DFT results

r²SCAN+rVV10 predicts that Mn<sub>4</sub>SnTe<sub>2</sub> (I4/mmm) has a density of 5.49 g/cm³ and a cohesive energy of 3.47 eV/atom.
hybrid DFT (HSE06) gives K<sub>3</sub>AgO (Pm-3m) a calculated band gap of 1.43 eV.
r²SCAN+U gives Li<sub>4</sub>Fe<sub>2</sub>Zr<sub>2</sub>O<sub>9</sub> (Pmma) a volume of 11.0 Å³ per atom.
DFT-PBE gives Ti<sub>2</sub>B<sub>2</sub>Sb (P-6m2) a bulk modulus of 158 GPa.
G0W0 with the Bethe-Salpeter equation (from r²SCAN) gives LiBePO<sub>4</sub> (Pna2<sub>1</sub>) a calculated optical gap by G0W0 and the Bethe-Salpeter equation of 8.96 eV, an energy of the lowest direct exciton by G0W0 and the Bethe-Salpeter equation of 9.04 eV and a calculated binding energy of the exciton that the optical gap counts of 1.22 eV.
DFT (r2SCAN) predicts that HfNb<sub>2</sub>B<sub>4</sub> (Immm) has a bulk modulus of 268 GPa, a shear modulus of 225 GPa and a Young's modulus of 528 GPa.
DFT (r2SCAN) predicts that MnCuZn (I4mm) has a largest atomic moment of 3.83 μB, a magnetisation of 0.00 T, a size of the spin polarisation at Fermi level of 0.0 % and a lead of parallel spins over the best other order of -19 meV per magnetic atom.
r²SCAN+rVV10 predicts that CuFeCl<sub>4</sub> (Cmcm) has a largest atomic moment of 3.79 μB, a magnetisation of 0.00 T and a lead of parallel spins over the best other order of -26 meV per magnetic atom.
r²SCAN+rVV10 gives Ag<sub>3</sub>CuF<sub>6</sub> (I4/m) a magnetic moment of 0.00 μB per atom.
r²SCAN+rVV10 predicts that PbB2O3F2 (Pmn21) has a magnetic moment of 0.00 μB per atom.
DFT (r2SCAN) gives Hf<sub>4</sub>H<sub>7</sub> (P-43m) a formation energy of -0.52 eV per atom.
When Bi2Te3 (R-3m) is measured, the smallest direct gap is 0.18 eV. hybrid DFT (HSE06) predicts that Bi<sub>2</sub>Te<sub>3</sub> (P-3m1) has a calculated least direct gap of 1.03 eV.
DFT (r2SCAN) gives K<sub>2</sub>NaAlH<sub>6</sub> (Fm-3m) a density of 1.71 g/cm³, an energy above competing phases of -31 meV/atom and a cohesive energy of 2.38 eV/atom.
DFT-PBE predicts that YGeTaO6 (P312) has a volume of 12.5 Å³ per atom.
DFT-PBE predicts that RbMg<sub>4</sub>Bi<sub>3</sub> (P4/mmm) has a calculated least direct gap of 0.49 eV.
r²SCAN+rVV10 gives K2AgHgCl6 (P21/c) a largest atomic moment of 0.35 μB, a magnetisation of 0.00 T and a lead of parallel spins over the best other order of -12 meV per magnetic atom.
r²SCAN+rVV10 predicts that Co<sub>2</sub>(PO<sub>4</sub>)F (I4<sub>1</sub>/amd) has a largest atomic moment of 2.58 μB, a magnetisation of 0.00 T and a lead of parallel spins over the best other order of -20.7 meV per magnetic atom.
DFT (r2SCAN) gives SrCuSb (P6<sub>3</sub>/mmc) a formation energy of -0.83 eV per atom.
DFT (r2SCAN) gives Ni<sub>5</sub>Be<sub>5</sub>P (R3m) a density of 6.13 g/cm³, a cohesive energy of 4.50 eV/atom and a states at Fermi level of 0.458 per eV per atom.
rev-vdW-DF2 gives PtSeI (P-1) a formation energy of -0.17 eV per atom.
DFT-PBE gives La2Sc3Ta4N11 (C2/m) (no spin) a shear modulus of 137 GPa and a Young's modulus of 340 GPa.
r²SCAN+rVV10 predicts that Rb<sub>3</sub>As<sub>7</sub> (Cm) has a density of 3.65 g/cm³, an energy above competing phases of 52 meV/atom and a cohesive energy of 2.79 eV/atom.
Experiment gives MnF2 (rutile, P42/mnm) a shear modulus of 30.8 GPa (298 K, Hill average from single-crystal elastic constants, ultrasonic pulse). r²SCAN+U predicts that MnF2 (Pbcn) has a shear modulus of 26 GPa and a Young's modulus of 69 GPa.
r²SCAN+rVV10 gives K<sub>3</sub>Li<sub>7</sub>Be<sub>10</sub>P<sub>10</sub> (Pm) a calculated band gap of 1.07 eV.